DFT results

Formula & Case & Theory & Remark & Result \\
\hline
isolated Zr⁰–I⁰ atom pair & lowest electronic state found, spin-unrestricted & scalar-relativistic MP2 & unlike r2SCAN's & N↑ − N↓ at 0.5 Å separation 7; N↑ − N↓ at 1.6 Å separation 1 \\
isolated Te⁰–Ir⁰ atom pair & lowest electronic state found, spin-unrestricted & scalar-relativistic Hartree-Fock & unlike r2SCAN's & N↑ − N↓ at 0.6 Å separation 3; N↑ − N↓ at 1.4 Å separation 3; N↑ − N↓ at 1.8 Å separation 3 \\